Simulation summary

Compound; Symmetry; Functional; Result
C14H13N5O5; P-1; HSE06; "calculated E_g^dir 2.62 eV; calculated energy gap including spin-orbit interaction 2.57 eV"
RaCa2MgSi2O8; P-3; HSE06; "calculated E_g^dir 6.81 eV; calculated energy gap including spin-orbit interaction 6.64 eV; calculated minimum direct band gap with spin-orbit coupling 6.75 eV"
Cu3ZnV4O14; P1; HSE06; calculated E_g^dir 3.65 eV
BaMnSi3O9; P-6c2; HSE06; calculated E_g^dir 4.12 eV
In2Te2Se; Cc; GW (G0W0 from r2SCAN); "calculated E_g^dir 1.91 eV; quasiparticle weight at the valence band maximum 0.75; Z_CBM 0.78; calculated energy gap including spin-orbit interaction 1.75 eV; calculated minimum direct band gap with spin-orbit coupling 1.75 eV"
GaTi2V2S8; Imm2; HSE06; calculated E_g^dir 0.95 eV
Au2(Se6)(AsF6)2; P-1; HSE06; "calculated E_g^dir 2.28 eV; calculated energy gap including spin-orbit interaction 2.09 eV; calculated minimum direct band gap with spin-orbit coupling 2.23 eV"
ZnSc2F8; C2/m; r2SCAN; calculated E_g^dir 6.37 eV